Relaxed structures from a DFT study of these cases:
- an S vacancy with added 2 H near the interface of amorphous HfO2 on monolayer MoS2
- an S vacancy near the interface of amorphous HfO2 on monolayer MoS2

They can include metastable forms and reference structures, such as a clean host or a free molecule. Learned potentials proposed many of the starting structures, and made any amorphous part.

A periodic cell (H10Hf46Mo16O96S31, charge -2), relaxed in r2SCAN+rVV10:
199
Lattice="12.6898 0 0 0 10.9897 0 0 0 19.6023" pbc="T T T"
S 1.304 1.427 1.528
S 4.507 1.397 1.522
S 7.703 1.434 1.465
S 9.279 4.15 1.529
S 2.875 4.155 1.54
S 6.096 4.152 1.497
S 12.431 4.162 1.527
S 1.341 6.907 1.52
S 4.477 6.905 1.55
S 7.669 6.891 1.5
S 10.857 6.898 1.496
S 6.079 9.603 1.509
S 2.938 9.651 1.51
S 9.269 9.682 1.52
S 12.466 9.672 1.503
S 10.867 1.431 1.557
Mo 6.145 0.448 3.04
Mo 2.885 0.521 3.038
Mo 4.491 3.251 3.025
Mo 10.871 8.737 3.037
Mo 9.248 0.52 3.071
Mo 12.442 0.492 3.095
Mo 1.301 3.246 3.102
Mo 7.67 3.244 3.06
Mo 10.852 3.269 3.108
Mo 2.909 5.976 3.093
Mo 6.092 5.967 3.065
Mo 9.256 5.993 3.059
Mo 12.438 5.998 3.075
Mo 1.356 8.737 3.063
Mo 4.511 8.736 3.091
Mo 7.664 8.717 3.056
H 3.813 1.807 4.033
H 5.112 0.966 4.268
S 1.339 1.395 4.643
S 7.639 1.422 4.629
S 6.058 4.1 4.62
S 9.239 4.175 4.636
S 1.342 6.913 4.642
S 4.518 6.889 4.628
S 7.669 6.897 4.617
S 10.834 6.918 4.599
S 9.265 9.631 4.565
S 12.457 9.626 4.6
S 2.945 9.712 4.63
S 6.097 9.655 4.64
S 10.818 1.414 4.658
S 2.951 4.13 4.65
S 12.436 4.192 4.655
H 8.988 10.123 6.642
H 11.386 7.441 6.803
H 8.968 3.394 7.125
O 2.503 2.055 7.256
O 11.908 10.682 7.296
O 12.042 2.586 7.387
H 6.283 5.437 7.366
O 12.169 7.516 7.369
O 9.149 10.757 7.356
Hf 10.706 1.199 7.489
O 1.575 4.759 7.624
O 6.681 6.3 7.564
O 3.635 6.611 7.64
O 5.32 3.866 7.801
O 4.298 9.783 7.833
O 8.914 2.828 7.917
O 1.898 9.77 7.986
Hf 3.582 4.716 8.247
Hf 3.093 0.509 8.311
O 5.165 1.082 8.254
Hf 1.035 2.85 8.349
O 11.011 4.986 8.356
Hf 12.652 9.288 8.403
O 7.554 8.962 8.485
Hf 6.587 2.586 8.64
Hf 0.092 5.821 8.558
Hf 3.248 8.21 8.64
Hf 5.975 10.203 8.836
O 1.296 7.496 9.082
O 7.491 0.664 9.243
O 1.042 1.104 9.303
Hf 7.19 7.029 9.261
O 10.431 0.733 9.413
O 9.104 6.425 9.423
O 10.704 8.846 9.42
Hf 9.097 10.056 9.387
O 2.978 3.201 9.591
O 7.461 4.409 9.564
Hf 9.595 4.392 9.602
O 5.287 8.072 9.583
O 0.593 4.255 9.921
O 3.687 5.559 10.147
O 3.168 0.177 10.321
O 12.176 6.541 10.442
O 0.44 9.695 10.367
O 5.947 2.53 10.513
O 11.115 3.192 10.58
O 3.054 8.291 10.776
O 5.787 10.563 10.774
Hf 10.204 7.349 10.937
O 8.435 8.532 10.852
O 8.552 2.646 10.998
O 6.496 6.221 11.105
Hf 1.165 0.514 11.191
Hf 0.87 7.922 11.18
Hf 10.304 1.559 11.297
Hf 4.611 6.956 11.303
O 8.87 10.924 11.307
Hf 7.1 1.058 11.416
Hf 2.917 4.012 11.431
O 10.244 5.335 11.382
Hf 6.835 4.155 11.551
Hf 12.188 4.676 11.631
Hf 4.033 10.178 11.851
O 1.497 5.461 11.966
O 1.783 2.302 12.091
O 11.635 8.256 12.13
O 12.04 0.758 12.185
O 4.869 4.262 12.265
O 5.242 8.599 12.484
O 2.075 10.246 12.495
Hf 8.256 9.295 12.759
O 6.856 2.432 13.033
O 8.194 4.675 13.027
O 9.28 7.391 12.99
O 1.507 7.894 13.041
O 4.543 0.61 13.051
O 3.753 6.557 13.146
O 7.139 10.882 13.181
O 9.806 1.696 13.286
O 12.311 3.588 13.365
O 9.953 9.833 13.513
O 2.775 4.038 13.675
O 12.196 6.161 13.661
Hf 1.785 6.083 13.998
Hf 11.179 0.363 14.129
Hf 1.324 2.602 14.137
Hf 11.056 7.945 14.065
O 6.026 5.961 14.179
Hf 8.536 3.015 14.283
Hf 5.036 7.76 14.336
Hf 4.637 4.482 14.441
Hf 8.061 6.286 14.39
O 7.195 8.317 14.393
Hf 1.604 9.459 14.388
Hf 5.904 0.887 14.453
O 12.255 9.596 14.54
O 1.712 0.546 14.66
O 3.556 9.096 14.838
O 4.785 2.508 15.113
O 10.004 6.173 15.135
Hf 11.57 4.785 15.179
O 12.444 1.764 15.332
O 0.941 4.571 15.325
O 1.351 7.542 15.386
O 7.53 1.79 15.542
O 10.192 3.273 15.451
O 7.815 4.532 15.5
O 3.437 5.838 15.475
O 5.71 10.29 15.65
O 10.187 0.536 15.797
O 9.938 8.709 15.867
O 2.262 2.602 16.098
O 11.992 6.546 16.43
O 5.25 7.796 16.359
O 7.862 6.927 16.466
O 5.297 4.514 16.567
Hf 7.088 8.885 16.607
O 1.642 9.683 16.641
Hf 1.284 0.726 16.709
Hf 3.904 9.521 16.848
Hf 11.228 2.09 17.033
Hf 4.236 2.472 17.083
Hf 10.175 7.119 17.117
O 8.084 10.53 17.126
O 11.836 4.087 17.153
O 3.348 0.537 17.27
Hf 1.23 3.991 17.297
Hf 7.215 5.069 17.331
Hf 0.828 7.738 17.26
O 12.079 0.124 17.383
Hf 10.262 10.191 17.355
Hf 7.746 1.545 17.525
Hf 3.813 6.001 17.452
O 1.633 5.931 17.838
O 3.061 7.921 17.78
O 5.798 1.585 17.887
O 11.602 8.48 17.922
O 0.543 2.214 17.992
O 3.256 4.01 18.023
O 7.864 3.431 18.103
O 5.652 9.43 18.123
O 9.758 1.254 18.175
O 9.171 5.663 18.215
O 8.939 8.519 18.235
O 5.682 6.062 18.489
H 5.839 10.233 18.629
H 9.528 4.932 18.737
H 5.811 6.656 19.24
H 8.818 8.404 19.185

A periodic cell (H10Hf46Mo16O96S31, charge -1, net moment 1 μB), relaxed in r2SCAN+rVV10:
199
Lattice="12.6898 0 0 0 10.9897 0 0 0 19.6023" pbc="T T T"
S 1.327 1.431 1.514
S 4.508 1.409 1.546
S 7.714 1.428 1.482
S 10.886 1.429 1.541
S 12.497 4.145 1.542
S 6.131 4.174 1.509
S 9.329 4.16 1.516
S 1.384 6.877 1.53
S 7.692 6.917 1.511
S 10.899 6.891 1.494
S 2.963 9.613 1.5
S 6.101 9.672 1.546
S 9.292 9.682 1.518
S 12.492 9.658 1.494
S 2.952 4.14 1.566
S 4.512 6.916 1.578
Mo 10.9 8.733 3.033
Mo 2.873 0.457 3.057
Mo 9.28 0.518 3.068
Mo 12.462 0.487 3.08
Mo 6.147 0.553 3.054
Mo 1.37 3.215 3.125
Mo 4.599 3.239 3.07
Mo 7.729 3.26 3.051
Mo 10.895 3.259 3.1
Mo 2.954 5.965 3.117
Mo 6.13 5.991 3.086
Mo 9.295 6.002 3.055
Mo 12.48 5.985 3.08
Mo 1.377 8.716 3.065
Mo 7.69 8.749 3.066
Mo 4.525 8.755 3.112
H 5.252 1.815 4.087
H 3.804 1.045 4.336
S 1.344 1.372 4.645
S 7.694 1.444 4.636
S 10.854 1.407 4.644
S 6.153 4.151 4.64
S 9.293 4.184 4.629
S 7.715 6.925 4.624
S 10.87 6.914 4.596
S 9.302 9.636 4.571
S 12.477 9.621 4.596
S 2.933 9.656 4.647
S 6.108 9.726 4.644
S 3.015 4.093 4.67
S 12.477 4.174 4.658
S 1.37 6.897 4.654
S 4.551 6.903 4.655
H 8.988 10.118 6.663
H 11.3 7.44 6.894
H 8.983 3.4 7.139
O 2.481 2.042 7.236
O 11.886 10.669 7.278
O 12.039 2.58 7.359
H 6.273 5.427 7.402
O 12.137 7.514 7.372
O 9.13 10.776 7.355
Hf 10.701 1.195 7.521
O 1.568 4.759 7.613
O 6.679 6.298 7.553
O 3.621 6.616 7.629
O 5.31 3.87 7.788
O 4.286 9.787 7.823
O 8.917 2.817 7.917
O 1.885 9.773 7.973
O 5.152 1.084 8.248
Hf 3.079 0.51 8.313
Hf 1.024 2.849 8.342
Hf 3.573 4.721 8.251
O 10.997 4.984 8.348
Hf 12.639 9.288 8.405
O 7.544 8.966 8.479
Hf 6.573 2.586 8.645
Hf 0.081 5.818 8.561
Hf 3.235 8.213 8.636
Hf 5.961 10.205 8.837
O 1.28 7.501 9.069
O 7.479 0.668 9.244
O 1.023 1.105 9.298
Hf 7.18 7.032 9.257
O 10.437 0.721 9.428
O 9.093 6.426 9.422
O 10.688 8.845 9.414
Hf 9.082 10.056 9.396
O 2.963 3.197 9.58
O 7.451 4.404 9.558
Hf 9.585 4.394 9.605
O 5.276 8.076 9.575
O 0.576 4.254 9.91
O 3.678 5.555 10.144
O 3.151 0.177 10.319
O 12.167 6.541 10.441
O 0.424 9.697 10.363
O 5.93 2.532 10.513
O 11.103 3.189 10.579
O 3.039 8.289 10.769
O 8.422 8.534 10.849
O 5.771 10.566 10.773
Hf 10.193 7.349 10.938
O 8.539 2.647 11.003
O 6.482 6.221 11.097
Hf 1.149 0.515 11.189
Hf 0.858 7.925 11.177
Hf 10.292 1.562 11.31
Hf 4.599 6.96 11.299
O 8.857 10.926 11.31
Hf 7.085 1.059 11.419
Hf 2.911 4.003 11.43
O 10.235 5.334 11.38
Hf 6.824 4.157 11.55
Hf 12.178 4.673 11.631
Hf 4.019 10.18 11.852
O 1.49 5.448 11.961
O 1.771 2.301 12.087
O 11.623 8.258 12.129
O 12.029 0.757 12.193
O 4.859 4.259 12.266
O 5.225 8.598 12.483
O 2.058 10.244 12.491
Hf 8.245 9.295 12.76
O 4.527 0.615 13.05
O 6.841 2.433 13.034
O 8.181 4.677 13.026
O 9.267 7.392 12.988
O 1.495 7.889 13.037
O 3.741 6.555 13.141
O 7.123 10.88 13.18
O 9.794 1.694 13.294
O 12.297 3.582 13.364
O 9.942 9.832 13.517
O 2.766 4.031 13.674
O 12.183 6.155 13.65
Hf 1.776 6.077 13.991
Hf 11.169 0.358 14.135
Hf 1.312 2.598 14.136
Hf 11.047 7.942 14.062
O 6.012 5.958 14.183
Hf 8.524 3.017 14.281
Hf 5.02 7.755 14.334
Hf 4.627 4.475 14.438
Hf 8.047 6.287 14.388
O 7.18 8.318 14.392
Hf 1.594 9.456 14.384
Hf 5.888 0.888 14.45
O 12.244 9.59 14.548
O 1.698 0.543 14.662
O 3.548 9.101 14.836
O 4.775 2.507 15.121
O 9.989 6.171 15.131
Hf 11.558 4.783 15.171
O 12.433 1.763 15.338
O 0.928 4.569 15.321
O 1.354 7.538 15.38
O 7.516 1.791 15.538
O 10.178 3.273 15.454
O 7.802 4.531 15.503
O 3.427 5.832 15.471
O 5.7 10.299 15.663
O 10.173 0.537 15.805
O 9.915 8.713 15.871
O 2.251 2.599 16.1
O 11.979 6.559 16.406
O 5.239 7.799 16.358
O 7.846 6.929 16.467
O 5.282 4.51 16.582
Hf 7.078 8.89 16.597
O 1.632 9.681 16.641
Hf 1.27 0.724 16.71
Hf 3.893 9.519 16.847
Hf 11.214 2.093 17.033
Hf 4.223 2.469 17.088
Hf 10.161 7.117 17.108
O 8.07 10.532 17.148
O 11.822 4.094 17.153
Hf 0.815 7.738 17.248
O 3.335 0.535 17.283
Hf 1.216 3.991 17.291
Hf 7.197 5.071 17.327
O 12.065 0.124 17.395
Hf 3.798 5.998 17.445
Hf 10.249 10.191 17.356
Hf 7.735 1.552 17.513
O 1.615 5.932 17.838
O 3.055 7.92 17.789
O 5.789 1.585 17.904
O 11.591 8.474 17.925
O 0.53 2.217 17.998
O 3.24 4.009 18.033
O 7.838 3.437 18.124
O 5.645 9.423 18.136
O 9.742 1.268 18.184
O 9.159 5.665 18.219
O 8.93 8.513 18.24
O 5.665 6.08 18.499
H 5.84 10.252 18.596
H 9.528 4.905 18.685
H 5.816 6.8 19.124
H 8.801 8.364 19.183

A periodic cell (H10Hf46Mo16O96S31), relaxed in r2SCAN+rVV10:
199
Lattice="12.6898 0 0 0 10.9897 0 0 0 19.6023" pbc="T T T"
S 4.391 1.286 1.445
S 7.548 1.275 1.531
S 2.78 4.041 1.51
S 9.197 4.03 1.543
S 6.027 4.057 1.465
S 1.235 6.8 1.539
S 4.378 6.786 1.53
S 7.597 6.808 1.525
S 10.772 6.791 1.53
S 2.811 9.542 1.509
S 6.005 9.529 1.546
S 1.259 1.267 1.561
S 10.769 1.296 1.595
S 12.358 4.028 1.554
S 9.176 9.567 1.583
S 12.361 9.555 1.551
Mo 4.43 3.145 2.969
Mo 2.927 0.32 3.064
Mo 5.862 0.325 3.06
Mo 9.142 0.396 3.116
Mo 12.362 0.368 3.13
Mo 1.267 3.115 3.112
Mo 7.559 3.141 3.06
Mo 10.77 3.138 3.128
Mo 2.822 5.854 3.084
Mo 5.998 5.865 3.057
Mo 9.171 5.877 3.081
Mo 12.357 5.874 3.097
Mo 1.262 8.624 3.101
Mo 4.405 8.614 3.078
Mo 7.565 8.621 3.103
Mo 10.778 8.617 3.094
H 4.446 1.618 4.003
S 1.337 1.252 4.629
S 7.452 1.292 4.613
S 2.902 3.993 4.63
S 5.964 4.013 4.599
S 9.141 4.048 4.645
S 4.421 6.77 4.62
S 7.569 6.779 4.631
S 10.752 6.78 4.64
S 9.162 9.52 4.627
S 10.735 1.303 4.686
S 12.374 4.054 4.662
S 1.265 6.781 4.657
S 2.888 9.544 4.674
S 12.369 9.515 4.651
S 5.931 9.55 4.677
H 9.001 10.159 6.675
H 11.339 7.465 6.924
H 9.024 3.432 7.135
O 2.509 2.06 7.213
O 11.954 10.714 7.296
O 12.09 2.616 7.351
H 6.322 5.47 7.409
O 12.187 7.547 7.382
O 9.191 10.809 7.365
Hf 10.755 1.23 7.517
O 1.621 4.8 7.606
O 6.709 6.349 7.568
O 3.667 6.678 7.605
O 5.366 3.926 7.778
O 4.338 9.832 7.834
O 8.963 2.863 7.924
O 1.94 9.811 7.987
O 5.202 1.133 8.249
Hf 3.631 4.786 8.229
Hf 3.128 0.552 8.311
Hf 1.08 2.887 8.321
O 11.077 5.013 8.368
Hf 0.005 9.325 8.417
O 7.59 9.02 8.482
Hf 6.621 2.636 8.636
Hf 0.148 5.864 8.562
Hf 3.294 8.255 8.648
Hf 6.01 10.259 8.845
O 1.34 7.541 9.082
O 7.531 0.72 9.251
O 1.08 1.157 9.3
Hf 7.232 7.091 9.258
O 10.488 0.767 9.434
O 9.147 6.468 9.415
O 10.74 8.889 9.42
Hf 9.135 10.104 9.399
O 3.04 3.245 9.548
Hf 9.635 4.437 9.603
O 7.501 4.452 9.557
O 5.322 8.12 9.59
O 0.696 4.301 9.948
O 3.695 5.635 10.115
O 3.2 0.221 10.321
O 12.209 6.585 10.436
O 0.481 9.735 10.375
O 5.986 2.586 10.511
O 11.175 3.239 10.571
O 3.094 8.336 10.797
O 5.824 10.622 10.783
Hf 10.241 7.395 10.932
O 8.474 8.582 10.851
O 8.603 2.706 11.008
O 6.543 6.277 11.094
Hf 1.197 0.558 11.185
Hf 0.915 7.952 11.186
Hf 10.35 1.616 11.302
Hf 4.652 6.984 11.309
O 8.912 10.977 11.316
Hf 7.141 1.116 11.411
Hf 2.895 4.08 11.371
O 10.281 5.379 11.386
Hf 6.865 4.216 11.535
Hf 12.224 4.729 11.622
Hf 4.067 10.213 11.842
O 1.522 5.569 11.96
O 1.802 2.366 12.074
O 11.672 8.302 12.13
O 12.081 0.813 12.204
O 4.882 4.37 12.219
O 5.295 8.639 12.48
O 2.114 10.316 12.504
Hf 8.297 9.358 12.755
O 6.88 2.497 13.031
O 8.222 4.744 13.025
O 9.313 7.454 12.998
O 4.566 0.639 13.065
O 1.54 7.967 13.054
O 3.794 6.618 13.171
O 7.176 10.943 13.182
O 9.845 1.756 13.294
O 12.348 3.656 13.368
O 9.991 9.895 13.527
O 2.793 4.112 13.643
O 12.238 6.23 13.682
Hf 1.813 6.155 13.999
Hf 11.212 0.425 14.132
Hf 1.363 2.669 14.111
Hf 11.1 8.009 14.058
O 6.068 6.033 14.185
Hf 8.577 3.086 14.258
Hf 5.078 7.831 14.334
Hf 5.933 0.949 14.43
Hf 4.658 4.57 14.385
Hf 8.103 6.349 14.391
O 7.241 8.396 14.42
Hf 1.643 9.535 14.384
O 12.295 9.664 14.558
O 1.776 0.623 14.672
O 3.6 9.167 14.832
O 4.824 2.593 15.081
O 10.043 6.238 15.143
Hf 11.607 4.849 15.178
O 12.504 1.83 15.334
O 0.979 4.634 15.327
O 1.397 7.616 15.4
O 7.576 1.855 15.529
O 10.228 3.332 15.462
O 7.863 4.589 15.505
O 3.464 5.891 15.483
O 5.761 10.368 15.683
O 10.232 0.608 15.823
O 9.984 8.767 15.881
O 2.338 2.697 16.096
O 5.289 7.867 16.372
O 12.031 6.603 16.453
O 7.903 6.997 16.479
O 5.319 4.558 16.557
Hf 7.134 8.953 16.592
Hf 1.343 0.799 16.71
O 1.702 9.761 16.653
Hf 3.924 9.592 16.832
Hf 11.309 2.162 17.026
Hf 4.226 2.609 17.017
Hf 10.202 7.157 17.123
O 11.882 4.157 17.162
O 8.157 10.583 17.159
O 3.416 0.639 17.266
Hf 1.266 4.088 17.292
Hf 7.229 5.118 17.318
Hf 0.862 7.81 17.263
Hf 10.342 10.219 17.339
O 12.139 0.193 17.402
Hf 3.852 6.096 17.447
Hf 7.923 1.603 17.469
O 3.118 8.01 17.816
O 5.84 1.514 17.905
O 1.684 6.016 17.854
O 11.643 8.545 17.927
O 0.618 2.294 17.986
O 3.297 4.094 18.03
H 5.589 0.583 18.091
O 5.668 9.707 18.107
O 9.817 1.406 18.188
O 7.692 3.443 18.15
O 9.204 5.642 18.179
O 8.998 8.558 18.255
O 5.721 6.124 18.486
H 9.586 4.925 18.7
H 5.686 9.453 19.044
H 8.917 8.499 19.216
H 5.865 6.56 19.334

A periodic cell (H10Hf46Mo16O96S31), relaxed in r2SCAN+rVV10:
199
Lattice="12.6898 0 0 0 10.9897 0 0 0 19.6023" pbc="T T T"
S 1.363 1.379 1.519
S 4.526 1.385 1.548
S 7.728 1.4 1.46
S 10.904 1.392 1.528
S 6.066 4.11 1.534
S 9.289 4.112 1.519
S 12.468 4.139 1.515
S 7.68 6.846 1.508
S 1.385 6.896 1.539
S 10.886 6.864 1.491
S 6.109 9.578 1.513
S 9.305 9.636 1.51
S 12.505 9.636 1.504
S 2.967 9.673 1.546
S 2.946 4.15 1.552
S 4.508 6.895 1.583
Mo 6.185 0.43 3.028
Mo 10.905 8.703 3.035
Mo 9.29 0.479 3.05
Mo 12.474 0.464 3.088
Mo 2.921 0.562 3.098
Mo 1.35 3.22 3.088
Mo 4.443 3.188 3.1
Mo 7.687 3.192 3.06
Mo 10.883 3.224 3.084
Mo 6.107 5.944 3.093
Mo 2.942 5.967 3.127
Mo 9.282 5.955 3.053
Mo 12.472 5.972 3.072
Mo 1.385 8.73 3.086
Mo 4.548 8.736 3.117
Mo 7.701 8.686 3.056
H 3.757 1.823 4.176
H 5.245 0.978 4.318
S 7.696 1.374 4.614
S 10.852 1.38 4.631
S 6.078 4.069 4.622
S 9.27 4.132 4.621
S 12.457 4.155 4.639
S 7.71 6.867 4.625
S 10.861 6.878 4.594
S 6.153 9.639 4.642
S 9.306 9.6 4.565
S 12.473 9.606 4.613
S 2.97 9.707 4.645
S 1.331 1.402 4.657
S 2.924 4.121 4.686
S 1.356 6.898 4.659
S 4.548 6.888 4.669
H 9.012 10.114 6.674
H 11.225 7.439 6.999
H 9.008 3.409 7.147
O 2.476 2.035 7.213
O 12.052 2.578 7.327
O 11.885 10.668 7.262
O 9.136 10.793 7.348
H 6.275 5.432 7.419
O 12.113 7.517 7.37
Hf 10.71 1.199 7.543
O 6.688 6.306 7.542
O 1.577 4.766 7.602
O 3.622 6.626 7.618
O 5.31 3.881 7.779
O 4.29 9.795 7.813
O 8.933 2.813 7.913
O 1.887 9.78 7.957
O 5.154 1.092 8.24
Hf 3.082 0.516 8.31
Hf 1.027 2.854 8.333
Hf 3.579 4.734 8.265
O 10.999 4.988 8.337
Hf 12.64 9.292 8.403
O 7.548 8.976 8.47
Hf 6.573 2.592 8.648
Hf 0.084 5.821 8.56
Hf 3.237 8.222 8.631
Hf 5.963 10.212 8.837
O 1.28 7.512 9.053
O 7.482 0.677 9.24
O 1.023 1.111 9.289
Hf 7.185 7.041 9.254
O 10.454 0.717 9.439
O 9.097 6.433 9.417
O 10.689 8.849 9.405
Hf 9.083 10.061 9.4
O 2.962 3.199 9.571
O 7.456 4.408 9.55
Hf 9.59 4.401 9.604
O 5.279 8.085 9.569
O 0.573 4.258 9.896
O 3.684 5.558 10.147
O 3.15 0.18 10.313
O 12.174 6.546 10.438
O 0.426 9.704 10.355
O 5.929 2.541 10.512
O 11.107 3.192 10.573
O 3.04 8.292 10.762
O 8.425 8.541 10.844
O 5.772 10.576 10.771
Hf 10.197 7.354 10.935
O 8.541 2.655 11.002
O 6.485 6.228 11.09
Hf 1.148 0.522 11.185
Hf 0.862 7.934 11.172
Hf 10.294 1.57 11.317
Hf 4.602 6.97 11.299
O 8.86 10.934 11.309
Hf 7.087 1.067 11.419
Hf 2.921 4 11.433
O 10.24 5.34 11.376
Hf 6.829 4.165 11.548
Hf 12.184 4.676 11.629
Hf 4.02 10.191 11.851
O 1.497 5.442 11.956
O 1.774 2.306 12.083
O 11.627 8.266 12.123
O 12.033 0.763 12.196
O 4.866 4.265 12.269
O 5.226 8.607 12.48
O 2.057 10.249 12.486
Hf 8.25 9.303 12.757
O 4.526 0.629 13.044
O 6.845 2.441 13.032
O 8.183 4.686 13.026
O 9.27 7.399 12.984
O 1.496 7.892 13.031
O 3.747 6.561 13.142
O 7.124 10.886 13.176
O 9.797 1.7 13.297
O 12.299 3.584 13.362
O 9.946 9.839 13.517
O 12.187 6.158 13.643
O 2.773 4.032 13.672
Hf 1.78 6.08 13.985
Hf 11.173 0.363 14.136
Hf 1.317 2.601 14.134
Hf 11.052 7.947 14.056
O 6.015 5.966 14.19
Hf 8.528 3.027 14.279
Hf 5.026 7.765 14.332
Hf 5.89 0.897 14.443
Hf 4.632 4.48 14.437
Hf 8.051 6.295 14.387
O 7.185 8.328 14.391
Hf 1.597 9.461 14.379
O 12.247 9.594 14.551
O 1.704 0.548 14.662
O 3.551 9.108 14.832
O 4.783 2.515 15.127
O 9.992 6.178 15.128
Hf 11.562 4.788 15.165
O 12.441 1.768 15.344
O 0.932 4.571 15.316
O 1.364 7.541 15.377
O 7.518 1.8 15.535
O 10.181 3.28 15.458
O 7.807 4.539 15.507
O 3.427 5.83 15.473
O 5.705 10.307 15.654
O 10.178 0.545 15.809
O 9.917 8.723 15.873
O 2.26 2.604 16.102
O 11.984 6.566 16.399
O 5.243 7.809 16.363
O 7.847 6.94 16.468
O 5.284 4.516 16.596
Hf 7.082 8.907 16.584
O 1.635 9.685 16.641
Hf 1.274 0.729 16.711
Hf 3.892 9.523 16.842
Hf 11.22 2.101 17.034
Hf 4.229 2.472 17.091
Hf 10.164 7.122 17.101
O 11.828 4.101 17.154
Hf 0.818 7.741 17.241
O 8.074 10.543 17.16
O 3.338 0.54 17.29
Hf 1.221 3.996 17.285
Hf 7.195 5.083 17.323
O 12.068 0.133 17.407
Hf 3.8 6.001 17.442
Hf 10.254 10.195 17.352
Hf 7.743 1.568 17.505
O 1.619 5.936 17.846
O 3.062 7.926 17.799
O 5.795 1.577 17.914
O 11.596 8.475 17.931
O 0.541 2.226 18.009
O 3.244 4.01 18.047
O 7.822 3.451 18.141
O 5.646 9.466 18.13
O 9.744 1.289 18.191
O 9.168 5.669 18.221
O 8.935 8.516 18.24
O 5.667 6.108 18.512
H 5.835 10.345 18.497
H 9.543 4.879 18.629
H 5.829 6.911 19.021
H 8.811 8.356 19.181
